Computed values

SevenNet-0 (machine-learned potential) predicts that AgH₆IrLi₂ in No. 164 has a K0 of 30 GPa.
r2SCAN+D3(BJ) predicts that C₁₂H₄F₄Cl₂Se₂ in No. 2 has a computed band gap of 1.9 eV.
SevenNet-l3i5+D3(BJ) (machine-learned potential) gives ordered Al₀.₅Ga₀.₅Te in No. 8 a formation enthalpy of -0.3 eV atom⁻¹.
GGA-PBEsol gives Sb2AsTe in C2/m a N(E) within ~0.4 eV of EF of 0.558 states/eV per atom.